Computed values

| Formula | Space group | Method | Bulk modulus B_0 [GPa] |
|---|---|---|---|
| Y₈P₃Se₄S | R3̄m | r2SCAN meta-GGA | 85 |
| C₁₄H₃₀N₈O₄Pt | P1̄ | r2SCAN+rVV10 | 18 |
| Sr2Ni5Cu5 | Pmmm | r2SCAN meta-GGA | 113 |
| Zr₂Co₃Ru | P6₃/mmc | r2SCAN meta-GGA | 171 |
| ZnPdTeO₆ | P3̄1c | r2SCAN meta-GGA | 148 |
| Y₃GaN | Cmcm | r2SCAN meta-GGA | 86 |
| magnesium arsenate (Mg₃(AsO₄)₂) | I4̄ | r2SCAN meta-GGA | 119 |
| YMg₄Ag | Pmma | r2SCAN meta-GGA | 50 |
| Sr3Ga2Si4 | C2/m | r2SCAN meta-GGA | 54 |
| Pd₂US₄ | I4₁/a | r2SCAN meta-GGA | 98 |
| Zr3AlB4 | Pmmm | r2SCAN meta-GGA | 184 |
| SrMg₅Pt₂ | Immm | r2SCAN meta-GGA | 51 |
| MnTi4S8 | C2/m | r2SCAN meta-GGA | 53 |
| SrY₂In₂ | P4/mbm | r2SCAN meta-GGA | 47 |
| C₂₄H₂₄B₂O₆ | P1̄ | r2SCAN+rVV10 | 15 |
| CaPdAl₅ | P4/mmm | r2SCAN meta-GGA | 83 |
| ZnBe3Te4 | P-43m | r2SCAN meta-GGA | 57 |
| Zr₃ZnS | Cmcm | r2SCAN meta-GGA | 121 |
| C₆H₇NS | Pc | r2SCAN+rVV10 | 15 |
| NiIr3Ge4 | Pm | r2SCAN meta-GGA | 179 |
| LiCu2O2 | Pnma | r2SCAN meta-GGA | 101 |
| Ca₂FePt₃Ge₄ | P4̄m2 | r2SCAN meta-GGA | 111 |
| Zr₂Ni₃CuIn₂ | P3m1 | r2SCAN meta-GGA | 143 |
| ordered GeSe₀.₅S₀.₅ | P2₁/m | r2SCAN+rVV10 | 30 |